Simulation summary

PBEsol on r2SCAN geometries gives Sb_Cu substitutional defect in amorphous Cu50Ta50 (site-averaged) (remark: not checked against measurements; a learned potential made the glass; only 1 site gave a value; sites were chosen for an easy hop of the host's atom) a solute–vacancy binding energy for an adjacent Cu vacancy (positive = attraction) of 0.13 eV and a jump barrier into an adjacent copper vacancy of 1.06 eV.
PBEsol on r2SCAN geometries predicts that Re_Cu substitutional defect in amorphous Cu50Ta50 (site-averaged) (remark: not checked against measurements; a learned potential made the glass; only 2 sites gave a value; sites were chosen for an easy hop of the host's atom) has a solute–vacancy binding energy for an adjacent Cu vacancy (positive = attraction) of 0.04 eV and a jump barrier into an adjacent copper vacancy of 0.74 eV.